DFT results

W on Hf's site next to interstitial H in monoclinic HfO2 [P21/c] (net spin 2 μB at charge -1 and 1 μB at charge -2, in a metastable form at charge -2) was studied in HISS (remark: this method missed its lab check), where its (2-/-) CTL above the VBM equals 6.41 eV and its (2-/-) CTL below the CBM equals 0.17 eV.
A silicon–vacancy defect pair (SiB–VN) in zincblende BN (charge 0, spin 1, about C3v symmetry, nucleus: N with 4 B at 1.56 to 1.58 Å, 3.39 Å from the atom with the most spin, mean of 3 alike) was studied in hybrid DFT (HSE06), where its smallest-magnitude principal value of the ¹⁴N hyperfine tensor equals -0.11 MHz, its ¹⁴N principal hyperfine coupling constant (middle by magnitude) equals -1.19 MHz, its largest-magnitude principal value of the ¹⁴N hyperfine tensor equals -1.31 MHz and its core-polarization correction to the ¹⁴N Fermi-contact hyperfine coupling equals -0.05 MHz.
Within hybrid DFT (HSE06), a gallium–vacancy defect pair (GaAl–VO) in alpha-Al2O3 [R-3c] (spin magnetic moments of 0 and 1 μB in charge states +2 and +1, respectively, metastable in charge state +1) (remark: one charge is never the lowest (negative U)) is found to have a configuration coordinate displacement ΔQ for the +2/+1 transition of 1.96 amu^½ Å and a largest atomic displacement between the +2 and +1 charge states of 0.17 Å.
Within rev-vdW-DF2, CF4_ads on platinum (111) (remark: this method missed its lab check) is found to have an E_ads (negative if bound) of -0.16 eV and an E_form (ref. HF(g), CH4(g), H2(g)) of 2.35 eV.
Within r2SCAN on HSE06 geometries, a silicon–vacancy defect pair (SiAl–VN) in 2H-AlN (charge -3, spin 1/2, about Cs symmetry, nucleus: Al with 3 N at 1.91 to 1.93 Å and 1 Si at 2.35 Å, 2.35 Å from the atom with the most spin) (remark: the isotropic part lacks core polarization) is found to have an isotropic component of the aluminum-27 hyperfine interaction of -33.3 MHz and a ²⁷Al dipolar hyperfine coupling b (A_∥ = a_iso + 2b) of 1.60 MHz.
The reaction O-Zr(C5H5)(OH)2* + H2O → O-Zr(OH)3* + CpH (co-reactant's ligand exchange; following O-H* + ZrCp(NMe2)3 → O-Zr(C5H5)(NMe2)2* + HNMe2 and then O-Zr(C5H5)(NMe2)2* + H2O → O-Zr(C5H5)(NMe2)(OH)* + HNMe2 and then O-Zr(C5H5)(NMe2)(OH)* + H2O → O-Zr(C5H5)(OH)2* + HNMe2; the grafted Zr is bonded to one O of the surface) on α-cristobalite SiO2(101) with 4.9 single silanols per nm² (1.63 nm² cell) was studied in transition-state theory on RPBE//r2SCAN+rVV10 (remark: r2SCAN+rVV10 missed its lab check on barriers; a higher saddle may lie on the way; a lower path may exist), where its log10 of the barrier-crossing rate in s⁻¹ per vacant site from the gas phase at 100 °C and 1 Torr equals -7.1, its log10 of the barrier-crossing rate in s⁻¹ per vacant site from the gas phase at 200 °C and 1 Torr equals -5.2, its log10 of the barrier-crossing rate in s⁻¹ per vacant site from the gas phase at 300 °C and 1 Torr equals -3.9 and its log10 of the barrier-crossing rate in s⁻¹ per vacant site from the gas phase at 400 °C and 1 Torr equals -3.0.
Within hybrid DFT (HSE06), a germanium–magnesium defect pair (GeC–MgC) in diamond (C) (lowest formation energy configuration for each q) is found to have a lowest principal value of the elastic dipole tensor for q = +1, E_F = E_VBM (positive = expansive) of 19.4 eV, a second-largest principal value of the elastic dipole tensor P_ij at q = +1 with the Fermi level at the valence band edge (positive sign for expansion) of 65.9 eV and a P_1 in the +1 charge state for E_F = E_v (elastic dipole principal values ordered P_1 ≥ P_2 ≥ P_3, positive for dilatation of the crystal) of 69.5 eV.
Within RPBE, Ni impurity at a Σ19 [1-10](331) symmetric tilt GB in fcc Cu (solute coverage of one atom per 1.11 nm²) (remark: only its sign in r2SCAN was checked against measurements) is found to have a Rice-Wang embrittlement energy per solute atom, signed negative for embrittlers and positive for cohesion enhancers, solute at its lowest-energy site on either fracture surface of 0.06 eV.
A Zn atom (bonded to 4 O; 2.89 Å from the defect) at an O vacancy with one H 2.2 Å away (charge -1; as H on metal; the missing O was bonded to 1 In, 1 Ga and 2 Zn; the metals nearest to the vacant site are Ga at 1.7 Å, Zn at 1.8 Å, Zn at 2.3 Å, In at 2.4 Å and Zn at 2.9 Å) in amorphous InGaZnO4 cooled from the melt at 3 K/ps was studied in DFT (r2SCAN) (remark: not checked against measurements; a learned potential made the glass; metals trap two of the electrons, and in HSE06 such forms are almost never as stable as charge +1; without the cell's charged background, about 0.2 eV higher per unit of positive charge; with the core hole its sign may differ), where its Zn 1s binding energy shift in the initial-state approximation, relative to the Zn mean in the pristine film equals 0.35 eV and its initial-state Zn 1s core-level shift (CLS) from the same atom's binding energy in the pristine structure equals 0.14 eV.
Within RPBE//rev-vdW-DF2, Ni(CH2CCH2) at Ni-terminated Ni2Si(100) (δ phase, b < a < c axis convention) precovered by 8.6 SiCl per nm² (A = 1.05 nm²) (remark: the same calculation in rev-vdW-DF2 missed its lab check on clean surfaces; the layer has a lower arrangement that the search missed) is found to have an E_form (ref. Ni(s), CH4(g), H2(g)) of 5.90 eV.
Within r2SCAN+rVV10, initially bare 4H-SiC(11-20), after adsorbing 11.2 Cl per nm² (1.07 nm² cell) (remark: a rebuilt layer, which a real surface needn't reach; from a provisional projection) is found to have a ⟨ICOHP⟩ of intact Si–C back bonds before modification (lifted surface Si bearing 2 added Cl) of -9.29 eV and a mean post-modification ICOHP of the unbroken back bonds to carbon for a lifted surface silicon atom bonded to 2 of the added chlorine atoms of -6.28 eV.
Within HSE06 on r2SCAN geometries (VASP), As substituting for Se at the I2 intrinsic stacking fault on (0001) in CdSe [P63mc] (charge state -1, relative to its bulk site on the lower-energy side of the polar fault) (remark: not checked against measurements; uncertain by about 0.01 eV from the potential step across the fault) is found to have a site energy E_site in cubic (ABC) stacking at a distance of 0.4 Å from the central plane of the fault in the anion-face direction of 0.014 eV and a segregation energy in a cubic-stacked layer 3.1 Å from the fault centre towards the cation face of -0.004 eV.
Within DFT (r2SCAN), the bcc-Mo Σ11[1-10](332) STGB with Sn impurities (on Mo sites, solute coverage 1.07 atoms/nm²) is found to have a smallest distance between an tin atom and any molybdenum atom of 2.77 Å, a Sn solute Bader net charge of -0.16 e and a dilation normal to the GB plane relative to the clean GB of 0.03 Å.
the 7-cation-layer free-standing (0001) slab of hexagonal wurtzite GaN (P63mc) (2×2 supercell, 3 × (OH⁻ on the +P face, H⁺ on the −P face), 1 Y_Ga per 35 Å² cell in the outermost +P cation layer) was studied in LDA on r2SCAN+rVV10 geometries (remark: not checked against measurements), where its solution energy (taking up rock-salt YN and giving off wurtzite GaN) equals -1.490 eV per Y.
Within rev-vdW-DF2 on r2SCAN+rVV10 geometries, one NH3 molecule in amorphous phase of As2Se3 (at one supercell's bottleneck, with a closest N–As contact of 2.48 Å and its centre 2.09 Å from the nearest atom of the empty host) (remark: not checked against measurements; a learned potential made the glass; a lower path may be missing; counted from a lower form of the glass) is found to have an E_TS − E_min for diffusion (TS: highest point of the easiest path through the glass, min: lowest-energy site) of 0.62 eV.
An O atom (bonded to 2 In and 1 Ga; 3.34 Å from the defect) at interstitial H (charge -1; as H on metal; nearest metals Zn at 1.7 Å, Ga at 1.7 Å, Zn at 2.6 Å, Ga at 3.2 Å and In at 3.3 Å) in amorphous indium gallium zinc oxide with an atomic ratio of In:Ga:Zn = 1:1:2 was studied in HSE06 on r2SCAN geometries (remark: such values missed their lab check; a learned potential made the glass; usually not the lowest form at this charge; includes a lasting rearrangement of the glass), where its NQCC C_Q for ¹⁷O equals 5.03 MHz.